compound	space group	case	functional	remark	result
Ag$_5$Cu$_4$ (10$\bar{1}$0)	P31m, trigonal	4.1 Å film	r2SCAN+D3(BJ)	-	work function φ 4.28 eV
rocksalt PbTe (110)	-	9.1 Å film	r2SCAN+rVV10	doubtful: it includes the strain energy of another functional's geometry	surface energy per unit area 0.40 J m-2
Y$_3$PdIn$_2$Al$_3$ (10$\bar{1}$0)	P$\bar{6}$2m, hexagonal	18.5 Å film	r2SCAN	-	work function φ 3.54 eV
WNi$_3$	Pm$\bar{3}$n, cubic	platinum atom occupying a nickel lattice site (PtNi), 16.7% Pt	AM05	-	density of electronic states g(E) within roughly 0.4 eV on either side of the Fermi level 0.420 states/eV per atom
Al$_4$PAs$_3$	P3m1, trigonal	-	PBEsol	-	lowest optical-branch frequency at the BZ center (negative for an imaginary mode) 57.34 cm^-1
MgYPd$_5$P$_2$	P4/mmm, tetragonal	neutral palladium vacancy defect (VPd) (14-fold site), 36-atom cell, from the pure elements	HSE06	doubtful: it includes the strain energy of another functional's geometry	formation enthalpy 2.06 eV
Zr$_5$TiZn$_4$ (110)	P4/mmm, tetragonal	9.2 Å film	r2SCAN+rVV10	-	density of electronic states g(E) within roughly 0.2 eV on either side of the Fermi level 0.827 states/eV per atom
K$_3$WS$_4$ (001)	I$\bar{4}$3m, cubic	15.2 Å film	r2SCAN	-	surface energy per unit area 0.26 J m-2